Computed values

Nb2CAs MAX phase, neutral vacant carbon site (Va_C), C-rich limit
functional: DFT (r2SCAN)
formation energy E_f: 1.79 eV

Nb3B4 (space group Immm), neutral vacant niobium site (Va_Nb), 2a site (0, 0, 0), Nb-rich conditions
functional: DFT (r2SCAN)
formation energy E_f: 3.34 eV

BiIrS (space group P213), neutral vacant iridium site (Va_Ir), Ir-rich limit
functional: DFT (r2SCAN)
formation energy E_f: 2.16 eV

Ca3Si9B36C (space group R3m), neutral C vacancy, C-rich
functional: DFT (r2SCAN)
formation energy E_f: 4.54 eV

Y5Cu2Te (space group I4/mcm), neutral vacant yttrium site (Va_Y), 4c site (0, 0, 0), under Y-rich conditions
functional: DFT (r2SCAN)
formation energy E_f: 1.10 eV

Ba2IrO5 (space group Pnma), neutral vacant iridium site (Va_Ir), Ir-rich limit
functional: DFT (r2SCAN)
formation energy E_f: 5.94 eV

Ce2N2Se (space group P-3m1), neutral vacant selenium site (Va_Se), Se-rich limit
functional: DFT (r2SCAN)
formation energy E_f: 3.13 eV

BaSr2GaO4F (space group I4/mcm), neutral vacant barium site (Va_Ba), Ba-rich limit
functional: DFT (r2SCAN)
formation energy E_f: 8.91 eV

CaSi2O5 (space group P-1), neutral Ca vacancy, site 2i at 0.11 0.53 0.21, Ca-rich
functional: DFT (r2SCAN)
formation energy E_f: 10.40 eV

Ba3Co10O17 (space group R-3m), neutral vacant oxygen site (Va_O), 9e site (0.5, 0, 0), under O-rich conditions
functional: r2SCAN+U
formation energy E_f: 1.00 eV

Ba3P4 (space group Fdd2), neutral vacant phosphorus site (Va_P), 16b lattice site, (x, y, z) = (0.1, 0.17, 0.98), P-rich chemical potential limit
functional: r2SCAN+rVV10
formation energy E_f: 1.71 eV

GeSb4S7 (space group P21/m), neutral vacant germanium site (Va_Ge), Ge-rich limit
functional: r2SCAN+rVV10
formation energy E_f: 1.76 eV

Mn4Si7 (space group P-4c2), neutral vacant manganese site (Va_Mn), Wyckoff 4i, x = 0, y = 0.5, z = 0.31, manganese-rich growth
functional: DFT (r2SCAN)
formation energy E_f: 2.47 eV

SrNi2P2 (space group I4/mmm), neutral Sr vacancy, Sr-rich
functional: DFT (r2SCAN)
formation energy E_f: 3.37 eV

TiAl3-type TaNi3, neutral vacant nickel site (Va_Ni), 2b lattice site, (x, y, z) = (0, 0, 0.5), Ni-rich chemical potential limit
functional: DFT (r2SCAN)
formation energy E_f: 1.64 eV

La3Ni2B2N3 (space group I4/mmm), neutral Ni vacancy, Ni-rich
functional: DFT (r2SCAN)
formation energy E_f: 1.37 eV

Sc5Sb3S (space group P63/mcm), neutral Sc vacancy, site 4d at 1/3 2/3 0, Sc-rich
functional: DFT (r2SCAN)
formation energy E_f: 1.31 eV

Zn2SiO4 (space group R-3), neutral Zn vacancy, site 18f at 0.02 0.21 0.42, Zn-rich
functional: DFT (r2SCAN)
formation energy E_f: 7.22 eV

MnPd2 (space group Pnma), neutral Mn vacancy, Mn-rich
functional: DFT (r2SCAN)
formation energy E_f: 2.67 eV

La6Ge2PS3 (space group C2/m), neutral vacant phosphorus site (Va_P), P-rich limit
functional: r2SCAN+rVV10
formation energy E_f: 4.29 eV

Sm11Ni4In9 (space group Cmmm), neutral vacant indium site (Va_In), site 8q at 0.15 0.07 0.5, In-rich
functional: DFT (r2SCAN)
remark: ends as Ni on In's site beside a vacancy of Ni
formation energy E_f: 2.14 eV

ZrIr3B4 (space group P63/m), neutral Zr vacancy, Zr-rich
functional: DFT (r2SCAN)
formation energy E_f: 2.39 eV

orthorhombic LaYO3 (space group Pnma), neutral vacant oxygen site (Va_O), 8d (0.19, 0.57, 0.69), O-rich chemical potentials
functional: DFT (r2SCAN)
formation energy E_f: 6.88 eV

TiSnO4 (space group Cm), neutral vacant tin site (Va_Sn), 2a site (0.68, 0, 0.15), Sn-rich conditions
functional: DFT (r2SCAN)
formation energy E_f: 9.62 eV

FeCo7 (space group Fmmm), neutral vacant iron site (Va_Fe), Fe-rich limit
functional: DFT (r2SCAN)
formation energy E_f: 1.91 eV

TaMo2B2 (space group P4/mbm), neutral vacant boron site (Va_B), B-rich limit
functional: DFT (r2SCAN)
formation energy E_f: 1.16 eV

Rh2Si (space group Pnma), neutral Rh vacancy, site 4c at 0.03 0.25 0.2, Rh-rich
functional: DFT (r2SCAN)
formation energy E_f: 1.45 eV

YSc3O6 (space group P21/m), neutral vacant scandium site (Va_Sc), 2e site (0.45, 0.25, 0.33), under Sc-rich conditions
functional: DFT (r2SCAN)
formation energy E_f: 13.01 eV

Ca5Ge4 (space group C2/m), neutral vacant calcium site (Va_Ca), 2a site (0, 0, 0), Ca-rich conditions
functional: DFT (r2SCAN)
formation energy E_f: 0.96 eV

CuSiO3 (space group Pmma), neutral Si vacancy, Si-rich
functional: r2SCAN+rVV10
formation energy E_f: 11.04 eV

InHf3N2 (space group P63/mmc), neutral vacant nitrogen site (Va_N), N-rich limit
functional: DFT (r2SCAN)
formation energy E_f: 3.73 eV

kilchoanite (Ca3Si2O7), neutral vacant calcium site (Va_Ca), 8c site (0.17, 0.5, 0.52), under Ca-rich conditions
functional: DFT (r2SCAN)
formation energy E_f: 10.52 eV